Calculated properties

Q: What does PBEsol give for Y3Cu2PdIn3 (space group P-62m)?
A: The elastic Debye temperature is 289.9 K.

Task: estimate the PBEsol result for Ti2W3C5 (space group Amm2).
Answer: elastic Debye temperature 581.2 K

Task: estimate the PBEsol result for SrZn2F6 (space group C2/m).
Answer: elastic Debye temperature 317.1 K

Task: estimate the HSE06 result for SrHfP2O8 (space group P-3).
Answer: elastic Debye temperature 410.4 K